crystal; symmetry; functional; volume [A^3/atom]
Nb2V3Mo; R-3m; DFT (r2SCAN); 16
C₄H₂O₄; P2₁/m; r²SCAN+rVV10; 9
NaBaY(BO3)2; R-3; DFT (r2SCAN); 13
Pb2MgIrO6; P21/c; DFT (r2SCAN); 12
MgSbH; P2/m; DFT (r2SCAN); 18
CaZrTi₂O₇; P-1; DFT (r2SCAN); 12
La₂PdSn₂; C2/m; DFT (r2SCAN); 28
ZrTaB₂; Amm2; DFT (r2SCAN); 12